With SCAN, we obtain for ScCo6AsP3 (P-6m2) an average DOS within approximately ±0.4 eV of the Fermi level of 0.653 states/eV per atom.
With DFT-PBE, we obtain for Hf2ZrTaO8 (C222) (remark: doubtful) an average DOS within approximately ±0.4 eV of the Fermi level of 0.283 states/eV per atom.
Calculations on Mg14CuCoO16 (P4/mmm) with DFT-PBEsol (remark: doubtful) yield an average DOS within approximately ±0.4 eV of the Fermi level of 0.216 states/eV per atom and a spin polarization near EF of -43.95 %.
Calculations on ordered Pb2Mo0.5W0.5CrO6 (I4/mmm) with DFT (LDA) (remark: not the ground state) yield an average DOS within approximately ±0.4 eV of the Fermi level of 0.288 states/eV per atom, a spin polarization near EF of 13.51 % and a largest local spin magnetic moment μ_spin of 2.332 μ_B.
With DFT (LDA), we obtain for Ga4B2N3P3 (P3m1) (under 1.5 GPa) an average DOS within approximately ±0.4 eV of the Fermi level of 0.146 states/eV per atom.
Calculations on Ta3Mo2VC6 (Pm) with DFT-r2SCAN yield an average DOS within approximately ±0.4 eV of the Fermi level of 0.429 states/eV per atom.
With DFT-PBE, we obtain for Ba2FeNbO6 (P4/mmm) (spin-paired calculation) (remark: doubtful) an average DOS within approximately ±0.4 eV of the Fermi level of 0.560 states/eV per atom and an E − EFM (reference started ferromagnetic) of 989.7 meV per Fe atom.
Calculations on ordered PtS0.2SeTe0.8 (P3m1) with DFT-PBE (remark: doubtful: the average over energy may be far from the value at the Fermi level itself, and can even change the other way) yield an average DOS within approximately ±0.4 eV of the Fermi level of 0.316 states/eV per atom.
Calculations on Co3Ni5B4 (Amm2) (under 6 GPa) with DFT-PBE yield an average DOS within approximately ±0.4 eV of the Fermi level of 0.896 states/eV per atom, a spin polarization near EF of -18.54 % and a largest local spin magnetic moment μ_spin of 0.595 μ_B.
Calculations on WNiSi (Amm2) (under 12 GPa) with DFT-PBE yield an average DOS within approximately ±0.4 eV of the Fermi level of 0.567 states/eV per atom.
With DFT-r2SCAN, we obtain for Sb3B5As8 (Pm) (remark: doubtful: the average over energy may be far from the value at the Fermi level itself, and can even change the other way) an average DOS within approximately ±0.4 eV of the Fermi level of 0.172 states/eV per atom.
With DFT (LDA), we obtain for ordered NiGe0.375Si0.625 (Cm) an average DOS within approximately ±0.4 eV of the Fermi level of 0.289 states/eV per atom.
Calculations on MnFePd (I4mm) with DFT-PBEsol yield an average DOS within approximately ±0.4 eV of the Fermi level of 1.185 states/eV per atom and a largest local spin magnetic moment μ_spin of 2.580 μ_B.
Calculations on Pd3Cd7 (Im-3m) with LAK yield an average DOS within approximately ±0.4 eV of the Fermi level of 0.361 states/eV per atom.
Calculations on SiWO5 (Pmmm) (under 8 GPa) with DFT-PBEsol yield an average DOS within approximately ±0.4 eV of the Fermi level of 0.287 states/eV per atom.
With PW91, we obtain for HfWN2 (P-6) an average DOS within approximately ±0.4 eV of the Fermi level of 0.159 states/eV per atom.